First-principles data

polar orthorhombic (Pca21) HfO2 with Al on 6.25% of the cation sites and Mo on 3.12% of the cation sites (zero stress, single Hf29Al2MoO64 SQS, homogeneous polarization switching via the tetragonal phase) was studied in r²SCAN+rVV10 (remark: not checked against measurements; the tetragonal structure is distorted), where its transition-state energy for polarization switching, relative to the initial polar state equals 45.8 meV per formula unit, its energy of the switched state referenced to the as-built state, dopants staying on the same sites equals 10.3 meV per formula unit and its spontaneous polarisation along c, taken as half the switched charge equals 48.4 μC/cm2.
an unsupported (011) nanosheet comprising 8 cationic layers of orthorhombic Pca21-ZrO2 (polar axis along c, 1×2 cell, F⁻ adsorption on the positive face and F-for-O substitution on the negative face, 1 of each per 76 Å² cell) was studied in r²SCAN+rVV10 (remark: not checked against measurements; it may have no barrier to the lower form; only metastable; the k-mesh can miss a band edge), where its electron affinity of the positive polar surface equals 3.07 eV.
The reaction InCH3(g) → InCH3* (adsorption of a growth species) on clean (110) AlAs (A_cell = 1.36 nm²) was studied in r²SCAN+rVV10, where its shortest bond from the adsorbed In to the surface's Al equals 2.73 Å and its shortest bond from the adsorbed In to the surface's As equals 3.11 Å.
An O atom (bonded to 4 In; 2.32 Å from the defect) at an O vacancy holding one H (charge +1; as H on metal; the missing O was bonded to 4 In; nearest metals In at 2.1 Å, In at 2.3 Å, In at 2.3 Å, In at 2.5 Å and In at 3.1 Å) in amorphous indium gallium zinc oxide with an atomic ratio of In:Ga:Zn = 3:1:1 was studied in r²SCAN (remark: such values missed their lab check; a learned potential made the glass), where its ¹⁷O quadrupolar coupling constant C_Q equals 1.48 MHz and its electric-field-gradient (EFG) asymmetry η equals 0.48.
Within PBE0-D3(BJ)//ωB97X-D3(BJ), the gas-phase dissociative electron attachment e⁻ + GaCp3 → GaCp2 + Cp⁻ (remark: not checked against measurements) is found to have a thermodynamic threshold energy at 0 K of 0.76 eV.
the reaction Ru(acac)2(CO)2* + O* → Ru(acac)2(CO)* + CO2* on Ru(0001) precovered with 5.0 O per nm² (1.59 nm² cell, acac: acetylacetonate) was studied in harmonic transition-state theory on optB88-vdW//rev-vdW-DF2 (remark: the same calculation in rev-vdW-DF2 missed its lab check on clean surfaces' barriers; the barrier may be too low, as DFT didn't follow the whole path; DFT didn't follow the whole path; may be too fast, as any rise to the separated fragments isn't counted), where its lg(kf/s⁻¹) at 200 °C, site-normalised, unit coverages equals -3.2, its lg(kf/s⁻¹) at 300 °C, site-normalised, unit coverages equals -0.4 and its lg(kf/s⁻¹) at 400 °C, site-normalised, unit coverages equals 1.6.
The W_In–O_i pair in c-In2O3 (most favourable atomic arrangement for each defect charge) was studied in HSE (remark: an unsure charge correction; not checked against measurements), where its pressure coefficient of ε(+3/+1) − EV equals -19 meV/GPa and its d[EC − ε(+3/+1)]/dP equals 56 meV/GPa.
Within r²SCAN with half a core hole, an O atom (neighbours Zn at 2.01 Å (which has 3 O), In at 2.05 Å (6 O), Zn at 2.09 Å (4 O), In at 2.18 Å (6 O); 2.76 Å from the defect) at an O vacancy (charge 0; the missing O was bonded to 1 In and 2 Zn; nearest metals Zn at 1.6 Å, Zn at 1.6 Å, In at 1.8 Å, In at 3.1 Å and In at 3.6 Å) in amorphous In-Zn mixed oxide with a molar In-to-Zn ratio of 5:1 (remark: such values missed their lab check; a learned potential made the glass) is found to have an O K-edge NEXAFS onset shift referenced to the same atom without the defect of -0.28 eV and a change in oxygen K-edge X-ray absorption centroid energy from that of the same atom without the defect of -0.10 eV.
O-doped SiGe (F-43m, 7.3×10²⁰ cm⁻³, 3.12% of Si sites substituted) (ordered alloy, periodic dopants (q = 0, site sym. 3m), undoped r2SCAN cell, w/o SOC) was studied in r²SCAN (remark: not checked against measurements; another form is close in energy, and other methods may prefer it), where its ΔEV on doping (host-core aligned) equals -0.121 eV, its spectral weight retained by the valence band edge equals 81 %, its O contribution to the valence band maximum equals 1.9 %, its doping-induced conduction band edge shift (aligned at the host cores) equals 0.103 eV, its remaining spectral weight at the bottom of the conduction band equals 80 % and its O character of the CBM equals 1.1 %.
Within r²SCAN, the point defect C_S in 2H-WS2 (space group P63/mmc, #194) (2H polytype, at the measured lattice, charge -2, C3v symmetry, local vibrational mode: the highest of 3, 2-fold degenerate) is found to have a change in harmonic wavenumber when the defect's carbon-12 atom is replaced by carbon-13 of -24.3 cm-1.
a 4-atom Sn cluster on bare β-Si3N4(0001) (unreacted with the surface) was studied in r²SCAN+rVV10 (remark: this method missed its lab check; the surface is metastable, as it has a lower form), where its energy of the heaped or upright form relative to the flat-lying form equals 1.17 eV.
Within r²SCAN molecular dynamics, one impact of a neutral 75 eV Ar atom on fluorinated (-111)-oriented surface of monoclinic-phase HfO2 with fluorine at 18.3 atoms per square nanometre (incident at 90° to the surface plane, undeflected path 1.14 Å from F and 1.30 Å from Hf, respectively 1.0 Å above and 0.5 Å below the highest host atom, depth positive below that atom, target temperature 0 K) (remark: one trajectory, not a mean) is found to have a change in potential energy ΔU at t = 0.7 fs of -0.02 eV, a change in potential energy ΔU at t = 4.1 fs of 0.10 eV, a change in potential energy ΔU at t = 7.5 fs of 1.31 eV, a change in potential energy ΔU at t = 11 fs of 7.11 eV, a change in potential energy ΔU at t = 14.7 fs of 12.14 eV and a change in potential energy ΔU at t = 18.8 fs of 14.13 eV.
A free-standing (001) nanofilm (thickness 2.14 nm) of Ru2Al3 intermetallic (space group I4/mmm, #139) (slab of 15 atomic planes cleaved to leave Al 1.26 Å above the underlying Ru plane on each face, conduction along [010] at 300 K) was studied in PBEsol on rescaled r²SCAN geometries (remark: not checked against measurements), where its ballistic Landauer conductance per unit width at μ − EF = -0.2 eV equals 15.8 G₀/nm, its ballistic Landauer conductance per unit width at μ − EF = -0.1 eV equals 14.4 G₀/nm, its ballistic Landauer conductance per unit width at μ − EF = +0.1 eV equals 12.7 G₀/nm and its ballistic Landauer conductance per unit width at μ − EF = +0.2 eV equals 12.0 G₀/nm.
Within transition-state theory on r²SCAN+rVV10, one H2 molecule in amorphous phase of HfAl2O5 (at one cell's bottleneck, in a ring of 3 Al, 2 Hf and 5 O atoms, centred 1.85 Å from the nearest atom of the undisturbed glass, closest contact H to O 1.79 Å) (remark: not checked against measurements; a learned potential made the glass; for the intact gas, which may also react with the glass; uncertain by an order of magnitude or more; a real film may be far more permeable) is found to have a log10 of that cell's dilute-gas permeability in mol/(m s Pa) at 25 °C of -39.2, a log10 of that cell's dilute-gas permeability in mol/(m s Pa) at 200 °C of -29.7 and a log10 of that cell's dilute-gas permeability in mol/(m s Pa) at 400 °C of -24.9.
Within PBEsol on r²SCAN geometries, Fe dissolved in Au (space group Fm-3m, #225) (remark: the same calculation in r2SCAN missed its lab check on differences between solutes) is found to have a Q_vac (equilibrium, from the most stable site) of 1.60 eV.
a shorted capacitor of tetragonal (P4mm) KNbO3 (001) between TiN(001) electrodes (16 cation planes thick, ending in NbO2 below and KO above, rock-salt TiN strained to fit the film, started as one domain, polarized away from the top interface, planes counted from the interface that the polarization points away from) was studied in r²SCAN+rVV10 (remark: not checked against measurements; the electrode is strained by up to 6.0%), where its mean net Bader charge on the cations of cation layer 1 equals 0.80 e, its mean net Bader charge on the cations of cation layer 2 equals 2.76 e, its mean net Bader charge on the cations of cation layer 3 equals 0.83 e, its mean net Bader charge on the cations of cation layer 4 equals 2.82 e, its mean net Bader charge on the cations of cation layer 5 equals 0.83 e and its mean net Bader charge on the cations of cation layer 6 equals 2.83 e.
Within r²SCAN-D4/SMD//B3LYP-D4, HF2⁻ attack on a Ti(OH)3-OTi(OH)3 cluster representing TiO2 with Ti–O bond rupture in aqueous medium (3 additional explicit H₂O, etchant at 1 mol L⁻¹, path starting with binding of the new group at the metal center) (remark: this method missed its lab check; includes the metal's uptake of water; the metal may hold too few waters; forms with a further bridge, which can be much lower, were left out) is found to have a Gibbs free energy of the first transition state (Ti-F bond formation) relative to the separated reactants at 25 °C of -3.9 kJ mol⁻¹, a ΔG of TS2 vs. separated reactants (Ti–F formation, 25 °C) of -21.5 kJ mol⁻¹ and a Gibbs free energy change from the isolated reactants to transition state 3 (titanium–oxygen bond scission) at 25 °C of -18.0 kJ mol⁻¹.
Within r²SCAN ΔSCF, a random atom in amorphous In-Zn mixed oxide with a molar In-to-Zn ratio of 2:1 (pristine structure) (remark: not checked against measurements; a learned potential made the glass) is found to have an O 1s XPS binding-energy shift from the element's mean in the defect-free film (64-site average) of 0.00 eV, an O 1s chemical shift with respect to the average O 1s binding energy in the defect-free film, lowest of 64 sites of -0.65 eV, an O 1s chemical shift with respect to the average O 1s binding energy in the defect-free film, highest of 64 sites of 0.65 eV, a dispersion (1 s.d.) of oxygen 1s core-level shifts among 64 sites of 0.31 eV, a mean O 1s binding-energy shift of the 4 sites coordinated by 2 In and 1 Zn, referenced to the mean for O in the defect-free film of -0.30 eV and a mean O 1s binding-energy shift of the 9 sites coordinated by 2 In and 2 Zn, referenced to the mean for O in the defect-free film of 0.06 eV.
Within optB88-vdW on rev-vdW-DF2 geometries, an ordered monolayer of the carboxylic acid C5H10O2 (R-COOH → RCOO* + ½ H2, R = butyl) on bare CoSi2(111), ending in a Si-Co-Si trilayer (grafting density 3.28 molecules/nm², 2 per simulation cell) (remark: this kind of calculation missed its lab check; such changes were mostly too negative; noisy by about 0.05 eV) is found to have a ΔWF upon coating of -2.11 eV.
The reaction Ga-O + HCl → Ga-Cl + H-O of one molecule with one Ga-O bond in amorphous phase of InGaZnO4 (typical Ga–O bond 1.92 Å, attacked Ga with 5 O, leaving O bonded to 1 Ga, 2 Zn and 1 In, angles to the bond 102°, 105° and 109°) was studied in r²SCAN+rVV10 (remark: a learned potential made the glass; other bonds change too; the molecule falls apart with no barrier; the attacked bond doesn't fully break; includes a lasting rearrangement of the glass), where its ZPVE contribution to the reaction energy ΔEr (w.r.t. the gas-phase reactant and guest-free glass) equals 0.18 eV.
Within r²SCAN, diffusion of Mn along the Ru(0001)–TiN(111) coincidence boundary, TiN being Ti-terminated (lattices matched 16:13 by surface cells, in-plane rotation 13.9°, TiN lattice strained to fit by 0.3% and 0.3%) (remark: this method missed its lab check; an idealized interface) is found to have a segregation energy referenced to the solute's lowest-energy site in bulk Ru (negative values favor segregation) of -0.13 eV.
The Li_Zn–Li_Zn pair in zinc oxide ZnO (charge -1, spin 1/2, about C1 symmetry, nucleus: O with 3 Zn at 1.93 to 1.94 Å and 1 Li at 1.95 Å, 3.0 Å from the atom with the most spin) was studied in PBEsol on HSE06 geometries, where its ¹⁷O A_iso equals -4.09 MHz, its anisotropic ¹⁷O hyperfine coupling constant b (A∥ = a + 2b) equals -9.04 MHz, its e²qQ/h for ¹⁷O equals 2.24 MHz and its atomic spin population (Voronoi partitioning) equals 0.055 electrons.
Within PBE0-D3(BJ) on r²SCAN+rVV10 geometries, the reaction Si-O + HF → Si-F + H-O of one molecule with one Si-O bond in amorphous phase of Na2Si2O5 (for one 1.57 Å Si–O bond chosen for a low-energy transition state, attacked Si bonded to 4 O, leaving O bonded to 1 Si and 3 Na at 94°, 99° and 127° to that bond) (remark: barely checked against measurements; a learned potential made the glass; other bonds change too; probably about 0.2 eV too low, to judge by coupled cluster on molecules; the search is unsure in glasses with a metal; includes the molecule's move from another atom, where it may react more easily; the attacked bond doesn't fully break; a higher saddle may lie on the way) is found to have an E_act with respect to the molecule's most favorable state next to the bond of 0.08 eV.
Within harmonic transition-state theory on r²SCAN+rVV10//rev-vdW-DF2, the reaction Cu(hfac)2* → Cu(hfac)* + hfac* on Al-terminated θ-CuAl2(001) precovered with 1.6 CH3CH(CH2)CH3 per nm² (1.83 nm² cell, hfac: hexafluoroacetylacetonate) (remark: the same calculation in rev-vdW-DF2 missed its lab check on clean surfaces' barriers; the surface itself rearranges; an adsorbed state may be short-lived; it may split as it lands; the layer has a lower arrangement that the search missed; the saddle has no imaginary mode on a rigid slab; may be too fast, as any rise to the separated fragments isn't counted) is found to have a lg(k_fwd/s⁻¹) at 200 °C of 11.7, a lg(k_fwd/s⁻¹) at 300 °C of 11.8 and a lg(k_fwd/s⁻¹) at 400 °C of 11.9.
Within LAK ΔSCF on r²SCAN geometries, an O atom (neighbours In at 2.16 Å (which has 5 O), In at 2.17 Å (5 O), In at 2.21 Å (5 O), In at 2.31 Å (6 O); 2.88 Å from the defect) at an O vacancy holding two H (charge 0; as two H on metals; the missing O was bonded to 4 In; nearest metals In at 2.2 Å, In at 2.2 Å, In at 2.3 Å, In at 2.4 Å and Ga at 3.7 Å) in amorphous In-Ga mixed oxide with a molar In-to-Ga ratio of 2:1 (remark: not checked against measurements; a learned potential made the glass) is found to have an O 1s XPS binding energy shift vs. the mean over O atoms in the defect-free film of 0.40 eV.
Within r²SCAN, a freestanding [0001]-oriented nanowire, 1.19 nm in diameter, of Ni2Al3 intermetallic (space group P-3m1, #164) (40 atoms per unit cell, composition Al24Ni16) (remark: not checked against measurements) is found to have an energy per atom relative to the bulk crystal at 0 K of 0.574 eV/atom and an energy relative to bulk, normalised to the nominal surface area (T = 0 K) of 2.03 J m-2.
a short-circuited metal-insulator-metal stack (metal: Cr(001), insulator: wurtzite AlN(0001)) (single-domain slab with 8 cation planes, bcc chromium strained to fit it, atomically abrupt interfaces) was studied in LDA on r²SCAN+rVV10 geometries (remark: not checked against measurements; sensitive to spin), where its through-thickness electric field in the film (positive along P, negative against it) equals 0.0 MV/cm.
The band of the O-H stretch of OH bonded to Hf and Zn (one mode per cell) at the reacting site after the step Hf-O-H* + ZnEt2 → Hf-O-ZnEt* + C2H6 (earlier: HfCl4 binds at O-H and loses Cl as HCl, then H2O replaces the grafted group's Cl with OH, releasing HCl (three times)) on OH-terminated α-cristobalite SiO2(101) with 4.9 single Si-OH groups per nm² (1.6 nm² per periodic cell) was studied in GGA-PBEsol (remark: not checked against measurements; another conformer than in r2SCAN+rVV10; the product may have lower forms), where its IIR per cell (E ⊥ surface) equals 50 km/mol.
the transition state of the gas-phase ligand exchange Al(CH3CH(CH3)O)(CH3)2 + SiCl(CH3)3 → Al(CH3)2Cl + Si(CH3)3(OCH(CH3)2) (via the spin-singlet route) was studied in ωB97X-D3(BJ), where its magnitude of the imaginary vibrational frequency equals 90 cm-1 and its Hirshfeld partial charge summed over the first reactant's atoms equals -0.07 e.
Within r²SCAN with HSE06 band edges, the point defect Au_i in B-Nb2O5 (space group C2/c, #15) (under the most favourable growth conditions for the dopant, Δμ_Au = 0 eV relative to the elemental phase) (remark: a lower state may be missing; not checked against measurements) is found to have a ΔEf(q = +3) with the Fermi energy at the VBM of -3.40 eV, a ΔEf(q = +2) with the Fermi energy at the VBM of -1.19 eV, a ΔEf(q = +1) with the Fermi energy at the VBM of 0.30 eV and a formation energy with the Fermi level at midgap of 2.34 eV.
Within r²SCAN+rVV10, Nb_Te defect in a free-standing 2H-MoTe2 monolayer (remark: a lower bound, as the guest's own compounds aren't counted; not checked against measurements) is found to have a neutral defect formation energy (Mo-rich, Nb from bcc Nb) of 2.91 eV and a neutral defect formation energy (Te-rich, Nb from bcc Nb) of 3.24 eV.
CF(ads) → C(ads) + F(ads) on Ir(100) was studied in rev-vdW-DF2, where its stretched C-F bond length in the TS geometry (bond breaking) equals 1.84 Å, its modulus of the imaginary harmonic frequency of the transition structure on a rigid slab equals 292 cm-1, its q_ads(TS), net Bader charge equals -0.84 e and its ΔE_ZPE‡ for the forward reaction equals -0.05 eV.